Computed values

## monoclinic Mo2ReSSe5 [Cm, No. 8], under 2 GPa
OFR2 results
theoretical band gap: 0.00 eV

## orthorhombic Zn2OCl2 [Fddd, No. 70], [001] axis strained by +1.5%, remaining dimensions unchanged
DFT-r2SCAN results
mean electron effective mass: 0.32 m_e

## cubic NbN [Fm-3m, No. 225], lattice parameters set to HfN values
PBEsol+DMFT results
theoretical band gap: 0.00 eV
observed: unstrained NbN (δ, cubic, Fm-3m): band gap = 0 eV (a metal, no gap)

## tetragonal AgAlTiO4 [I-4, No. 82]
DFT-HSE06 results
theoretical smallest direct gap: 2.818 eV

## trigonal PtSn2Nb2S10 [P-3m1, No. 164], under 4 GPa
r2SCAN+D3(BJ) results
lattice constant a: 3.487 Å
lattice constant c: 27.19 Å
density: 5.446 g/cm³
mean distance to the nearest neighbour: 2.473 Å
shortest distance from Sn to its first shell of neighbours: 2.514 Å
longest distance from Sn to its first shell of neighbours: 2.514 Å

## monoclinic BaHfSb2O8 [C2/m, No. 12], (001) biaxial strain, ε = +1.5%
DFT-HSE06 results
theoretical band gap: 4.25 eV

## Ni2Pd4Cu3Al3 [P3m1]
DFT-r2SCAN results
formation energy: -0.43 eV/atom

## Fe6CGe2 [P-62m]
AM05 results
net magnetic moment: 1.33 μB/atom